With r2SCAN, we obtain for ordered Cd0.875Mg0.125Se [#156] a hole mass (harmonic mean over directions) of 0.339 m_e.
Calculations on MnMgCaO4 [#42] with PBEsol (remark: doubtful) yield a hole mass (harmonic mean over directions) of 1.869 m_e.
Calculations on Mn2LiN2F2 [#8] (+1% biaxial strain in the (001) plane) with PBE (remark: not the ground state; doubtful: the gap is so narrow that the bands may be inverted) yield a hole mass (harmonic mean over directions) of 6.361 m_e.
Calculations on PbO [Cmc21] (on the lattice of SnO) with rev-vdW-DF2 yield a hole mass (harmonic mean over directions) of 1.493 m_e.
With BLYP, we obtain for Sn2GeSeTe2 [#164] (remark: doubtful) a hole mass (harmonic mean over directions) of 0.085 m_e.
Calculations on NaZnF3 [Pnma] (+3% biaxial strain in the (001) plane) with PBEsol (remark: doubtful) yield a hole mass (harmonic mean over directions) of 1.596 m_e.
With PBE, we obtain for SrSeO4 [#216] (remark: doubtful) a hole mass (harmonic mean over directions) of 1.984 m_e.
Calculations on GeHf2N4 [P21/m] with AM05 (remark: doubtful) yield a hole mass (harmonic mean over directions) of 1.306 m_e.
With PBEsol, we obtain for hexagonal GaInO3 [#194] (+2% biaxial strain in the (0001) plane) a hole mass (harmonic mean over directions) of 1.508 m_e, an energy relative to the unstrained cell of 7.710 meV/atom and a mean in-plane stress, positive in tension of 5.330 GPa.
Calculations on BaSr2P2O8 [R-3m] with PBE yield a hole mass (harmonic mean over directions) of 2.063 m_e.
With PBEsol, we obtain for ordered Ge0.5Si0.5O2 [#4] (at 3 GPa) a hole mass (harmonic mean over directions) of 2.181 m_e.
Calculations on CsGeFI2 [#123] with PBEsol yield a hole mass (harmonic mean over directions) of 0.070 m_e, a shear modulus (Hill average) of 15.47 GPa, a Young's modulus (Hill average) of 39.37 GPa, an elastic constant C11 of 58.10 GPa and an elastic constant C12 of 6.16 GPa.
With PBE+D3(BJ), we obtain for BeBrCl [#55] a hole mass (harmonic mean over directions) of 2.071 m_e.
Calculations on Al3YB2N6 [#156] (on the lattice of InAl3B2N6) with LDA yield a hole mass (harmonic mean over directions) of 0.839 m_e.
With LDA, we obtain for Ge2SbBiTe5 [#156] a hole mass (harmonic mean over directions) of 0.064 m_e.
With PBEsol, we obtain for ordered Sn0.5Si0.5O2 [#5] (+1% uniaxial strain along [001]) (remark: doubtful) a hole mass (harmonic mean over directions) of 6.390 m_e.